DFT results

According to r2SCAN meta-GGA, monoclinic Ni₂PdTe₂ (C2/c, no. 15) has an average Bader volume per Ni atom of 12.9 Å³, an average Bader volume per Pd atom of 16.6 Å³ and an average Bader volume per Te atom of 23.6 Å³.
At the r2SCAN meta-GGA level, Zr2NbZn (P4/mmm) shows an average Bader volume per Zr atom of 17.3 Å³, an average Bader volume per Nb atom of 22.5 Å³ and an average Bader volume per Zn atom of 20.5 Å³.
According to r2SCAN meta-GGA, monoclinic Y₂RhCu (P2₁/m, no. 11) has an average Bader volume per Y atom of 16.7 Å³, an average Bader volume per Rh atom of 29.4 Å³ and an average Bader volume per Cu atom of 22.9 Å³.
According to r²SCAN+U, Co2(TeO3)F2 (Pnma) has an average Bader volume per Co atom of 9.4 Å³, an average Bader volume per Te atom of 17.3 Å³, an average Bader volume per O atom of 13.3 Å³ and an average Bader volume per F atom of 12.3 Å³.
At the r2SCAN meta-GGA level, Sr3Pt3Ga2 (Pnma) shows an average Bader volume per Sr atom of 19.7 Å³, an average Bader volume per Pt atom of 32.3 Å³ and an average Bader volume per Ga atom of 17.8 Å³.
At the r²SCAN+rVV10 level, triclinic C₁₂H₁₀N₂O₃ (P1̄, no. 2) shows an average Bader volume per C atom of 9.9 Å³, an average Bader volume per H atom of 6.3 Å³, an average Bader volume per O atom of 15.1 Å³ and an average Bader volume per N atom of 11.0 Å³.
According to r2SCAN meta-GGA, monoclinic YPd₂Zn₂ (P2₁/m, no. 11) has an average Bader volume per Y atom of 15.2 Å³, an average Bader volume per Pd atom of 21.3 Å³ and an average Bader volume per Zn atom of 15.4 Å³.
At the r2SCAN meta-GGA level, tetragonal Pd₂AgZn₂ (P4/mbm, no. 127) shows an average Bader volume per Pd atom of 17.4 Å³, an average Bader volume per Ag atom of 17.5 Å³ and an average Bader volume per Zn atom of 11.6 Å³.
According to r2SCAN meta-GGA, Sc4Ir2Pt (R-3m) has an average Bader volume per Sc atom of 11.0 Å³, an average Bader volume per Ir atom of 31.9 Å³ and an average Bader volume per Pt atom of 23.8 Å³.
According to r2SCAN meta-GGA, ZrTiGa6 (P4/mmm) has an average Bader volume per Zr atom of 14.8 Å³, an average Bader volume per Ti atom of 11.3 Å³ and an average Bader volume per Ga atom of 17.4 Å³.
According to r²SCAN+rVV10, rhombohedral C₃₆H₃₀Cl₆Te₃ (R3̄, no. 148) has an average Bader volume per C atom of 11.7 Å³, an average Bader volume per H atom of 6.6 Å³, an average Bader volume per Te atom of 22.5 Å³ and an average Bader volume per Cl atom of 33.3 Å³.
According to r²SCAN+U+rVV10, hexagonal Rb₃Mo₂Br₉ (P6₃/mmc, no. 194) has an average Bader volume per Rb atom of 29.4 Å³, an average Bader volume per Mo atom of 15.0 Å³ and an average Bader volume per Br atom of 36.5 Å³.
According to r2SCAN meta-GGA, monoclinic Na₂Ag₂NpS₄ (C2/m, no. 12) has an average Bader volume per Na atom of 10.2 Å³, an average Bader volume per Ag atom of 20.3 Å³, an average Bader volume per Np atom of 18.9 Å³ and an average Bader volume per S atom of 30.1 Å³.
According to r2SCAN meta-GGA, La3Ga2 (P4/mbm) has an average Bader volume per La atom of 29.2 Å³ and an average Bader volume per Ga atom of 30.9 Å³.
According to r2SCAN meta-GGA, hexagonal PuRh₃B₂ (P6/mmm, no. 191) has an average Bader volume per Pu atom of 18.6 Å³, an average Bader volume per Rh atom of 15.2 Å³ and an average Bader volume per B atom of 7.4 Å³.
At the r²SCAN+rVV10 level, monoclinic Ba₂PdSb₂ (C2/m, no. 12) shows an average Bader volume per Ba atom of 29.4 Å³, an average Bader volume per Pd atom of 27.3 Å³ and an average Bader volume per Sb atom of 40.7 Å³.
According to r²SCAN+rVV10, orthorhombic C₄H₁₁NO₂S (Pmn2₁, no. 31) has an average Bader volume per C atom of 8.7 Å³, an average Bader volume per H atom of 5.8 Å³, an average Bader volume per O atom of 17.5 Å³, an average Bader volume per N atom of 17.4 Å³ and an average Bader volume per S atom of 5.5 Å³.
At the r²SCAN+U level, rhombohedral Mn₂InPaO₆ (R3, no. 146) shows an average Bader volume per Mn atom of 10.6 Å³, an average Bader volume per In atom of 11.8 Å³, an average Bader volume per Pa atom of 15.7 Å³ and an average Bader volume per O atom of 13.6 Å³.
At the r2SCAN meta-GGA level, Sn4O(PO4)2 (P21/c) shows an average Bader volume per Sn atom of 24.5 Å³, an average Bader volume per P atom of 2.8 Å³ and an average Bader volume per O atom of 15.6 Å³.
According to r²SCAN+rVV10, triclinic C₂₀H₂₀N₄ (P1̄, no. 2) has an average Bader volume per C atom of 9.7 Å³, an average Bader volume per H atom of 6.5 Å³ and an average Bader volume per N atom of 17.2 Å³.
According to r2SCAN meta-GGA, orthorhombic Tm₂Ru₃Ge₅ (Ibam, no. 72) has an average Bader volume per Tm atom of 15.3 Å³, an average Bader volume per Ru atom of 18.9 Å³ and an average Bader volume per Ge atom of 17.0 Å³.
At the r²SCAN+rVV10 level, orthorhombic Ca₅P₃ (Pnma, no. 62) shows an average Bader volume per Ca atom of 15.2 Å³ and an average Bader volume per P atom of 39.2 Å³.
According to r²SCAN+rVV10, triclinic C₆H₆N₄O₃Pb (P1̄, no. 2) has an average Bader volume per Pb atom of 22.1 Å³, an average Bader volume per C atom of 8.9 Å³, an average Bader volume per O atom of 16.4 Å³, an average Bader volume per N atom of 13.7 Å³ and an average Bader volume per H atom of 4.2 Å³.
According to r2SCAN meta-GGA, monoclinic MnNi₄Ga (C2/m, no. 12) has an average Bader volume per Mn atom of 10.3 Å³, an average Bader volume per Ni atom of 11.6 Å³ and an average Bader volume per Ga atom of 11.6 Å³.